Computed values

NaTl$_{3}$Se$_{4}$ [P4/mcc] by r2SCAN+rVV10 => volume 26.9 Å³ per atom
NaGe6As6 [C2/m] by r2SCAN+rVV10 => spin polarisation of the current, negative for the minority spin 0.0 %, root-mean-square Fermi velocity 4.33 10⁵ m/s, lowest plasma frequency of any direction 1.74 eV, resistivity times mean free path 38.7 10⁻¹⁶ Ω m², resistivity times mean free path, along the best axis 24.2 10⁻¹⁶ Ω m², resistivity times mean free path, along the worst axis 67.9 10⁻¹⁶ Ω m²